Compound  Space group  Functional  Result
Ni₃Sn₂  #166  r2SCAN meta-GGA  average Bader volume of Ni 12.6 Å³; average Bader volume of Sn 19.5 Å³
LaAgGa  #51  r2SCAN meta-GGA  average Bader volume of La 24.2 Å³; average Bader volume of Ag 26.7 Å³; average Bader volume of Ga 23.4 Å³
Y3Ga5Al6  Pmmn  r2SCAN meta-GGA  average Bader volume of Y 16.5 Å³; average Bader volume of Ga 26.1 Å³; average Bader volume of Al 14.0 Å³
Ca₈PtAg₂  #12  r2SCAN meta-GGA  average Bader volume of Ca 19.7 Å³; average Bader volume of Pt 64.0 Å³; average Bader volume of Ag 59.2 Å³
Ca₂Sc₃Ge₄  #62  r2SCAN meta-GGA  average Bader volume of Ca 14.3 Å³; average Bader volume of Sc 12.4 Å³; average Bader volume of Ge 32.3 Å³
Cu₂HfTe₃  #12  r2SCAN meta-GGA  average Bader volume of Cu 15.2 Å³; average Bader volume of Hf 14.8 Å³; average Bader volume of Te 35.1 Å³
LuF₃  #221  r2SCAN meta-GGA  average Bader volume of Lu 12.0 Å³; average Bader volume of F 17.9 Å³
Li₃MnV₂Se₆  #12  r2SCAN meta-GGA  average Bader volume of Li 3.8 Å³; average Bader volume of Mn 11.2 Å³; average Bader volume of V 10.6 Å³; average Bader volume of Se 30.1 Å³
Cu₅AuZn₂  #55  r2SCAN meta-GGA  average Bader volume of Cu 12.0 Å³; average Bader volume of Au 18.7 Å³; average Bader volume of Zn 11.6 Å³
Y2CuSe  Cmcm  r2SCAN meta-GGA  average Bader volume of Y 17.1 Å³; average Bader volume of Cu 27.2 Å³; average Bader volume of Se 30.8 Å³
CaCu₅In  #119  r2SCAN meta-GGA  average Bader volume of Ca 12.9 Å³; average Bader volume of Cu 15.6 Å³; average Bader volume of In 18.1 Å³
Ca5Si2N6  C2/c  r2SCAN meta-GGA  average Bader volume of Ca 12.9 Å³; average Bader volume of Si 3.5 Å³; average Bader volume of N 18.8 Å³
LaRu₂GeN  #63  r2SCAN meta-GGA  average Bader volume of La 19.6 Å³; average Bader volume of Ru 17.4 Å³; average Bader volume of Ge 15.6 Å³; average Bader volume of N 11.5 Å³
Tl-1212 TlBa₂YCu₂O₇  -  r2SCAN+U  average Bader volume of Tl 19.1 Å³; average Bader volume of Ba 22.0 Å³; average Bader volume of Y 11.8 Å³; average Bader volume of Cu 10.0 Å³; average Bader volume of O 13.0 Å³
Sc₅IrAg₄  #123  r2SCAN meta-GGA  average Bader volume of Sc 11.5 Å³; average Bader volume of Ir 27.0 Å³; average Bader volume of Ag 26.8 Å³
Hf₂FeZn  #123  r2SCAN meta-GGA  average Bader volume of Hf 15.3 Å³; average Bader volume of Fe 18.0 Å³; average Bader volume of Zn 19.0 Å³